DFT results

CN₂O₂Y₂(112̄0) slab (P3̄m1), t_film = 7.4 Å; r²SCAN; E_vac − E_VBM 4.8 eV
CKNO(112̄0) slab (R3m), t_film = 8.3 Å; HLE17; E_vac − E_VBM 7.2 eV
In4GaP5 (I-4), (100) surface, 9.1 Å film; r²SCAN; E_vac − E_VBM 4.7 eV
BaScAuSe3 (P21/m), (010) surface, 6.1 Å film; HSE06; E_vac − E_VBM 4.9 eV
vanadium nitride(110) slab (I4₁md), t_film = 4.7 Å; LDA; E_vac − E_VBM 3.8 eV
MgCd2STe2 (P3m1), (11-20) surface, 4.4 Å film; r2SCAN+D4; E_vac − E_VBM 6.0 eV
MgSe₂Sr(101̄0) slab (R3̄m), t_film = 9.5 Å; r2SCAN+SOC (remark: doubtful: the cells may differ in a second way, such as a distortion that only some of them made, so their differences needn't come from the stated change); E_vac − E_VBM 4.5 eV
CsTeTl(112̄0) slab (P3m1), t_film = 9.9 Å; HISS+SOC; E_vac − E_VBM 3.9 eV
Bi₂Ca₂SSr₂(100) slab (I4/mmm), t_film = 5.2 Å; PBEsol; E_vac − E_VBM 3.5 eV
CsSe₃Sn(100) slab (P1̄), t_film = 17.7 Å; TM; E_vac − E_VBM 5.1 eV
CdMg₂Se₄Zn(010) slab (Cm), t_film = 8.3 Å; LDA; E_vac − E_VBM 6.3 eV
HfMo2O8, neutral Mo vacancy in a sheet, 33-atom cell; SCAN (remark: doubtful); E_vac − E_VBM 8.2 eV
ullmannite-type BiIrTe(001) slab, t_film = 6.5 Å; HSE06; E_vac − E_VBM 5.0 eV
Fr₂Te₃Zn₂(010) slab (C2/m), t_film = 4.5 Å; PBEsol (remark: doubtful: the cells may differ in a second way, such as a distortion that only some of them made, so their differences needn't come from the stated change); E_vac − E_VBM 4.4 eV
RbMoTeO6 (P312), (11-20) surface, 10.7 Å film; LDA; E_vac − E_VBM 7.3 eV
MgPbSe₃Sn(112̄0) slab (P3m1), t_film = 10.3 Å; HSE06; E_vac − E_VBM 4.8 eV
O₅PbTi₂(100) slab (Pmmn), t_film = 5.6 Å; HSE06; E_vac − E_VBM 6.0 eV
aluminum telluride(010) slab (Cc), t_film = 19.0 Å; sX-LDA; E_vac − E_VBM 5.6 eV
pyrite sodium superoxide(110) slab, t_film = 7.7 Å; MGGAC; E_vac − E_VBM 4.3 eV
beta-silver aluminate(100) slab, t_film = 8.0 Å; HISS+SOC; E_vac − E_VBM 6.6 eV
GaSiO3 (P-31m), (10-11) surface, 10.1 Å film; MS-B86bl; E_vac − E_VBM 6.8 eV
K2Ag2GeSe4 (Fddd), (001) surface, 10.7 Å film; MS0; E_vac − E_VBM 5.0 eV
Sn₂SrTe₃(112̄0) slab (P3̄m1), t_film = 6.8 Å; r²SCAN; E_vac − E_VBM 4.1 eV
BeZnS2 (Pmn21), (010) surface, 14.5 Å film; PBEsol; E_vac − E_VBM 6.0 eV
Y2Ge3N4O3, (100) film, about 8 Å thick (on the ordered crystal's own axes); PBEsol; E_vac − E_VBM 4.7 eV
Cl₅NiRb₂(100) slab (I4mm), t_film = 17.6 Å; HSE06; E_vac − E_VBM 7.6 eV
cadmium chloride (R3̄m), 2D slab, 2L; PBEsol+D3(BJ); E_vac − E_VBM 8.1 eV
copper sulfate, N substitutional on O (1-fold site) in a sheet, site fraction 1/16; PBEsol (remark: not the ground state; doubtful); E_vac − E_VBM 7.3 eV
Bi₂F₁₂Zn, neutral F vacancy defect (site 1 of 6) in a sheet, 30-atom supercell; r²SCAN (remark: doubtful); E_vac − E_VBM 8.4 eV
Cd₂OSe(100) slab (Pnma), t_film = 6.0 Å; PBEsol+D3; E_vac − E_VBM 5.1 eV
Br₄MnPb (P2/m), 2D slab, 1L; r2SCAN+rVV10; E_vac − E_VBM 6.8 eV
BeCN₂(100) slab (I4̄m2), t_film = 8.9 Å; HISS; E_vac − E_VBM 7.3 eV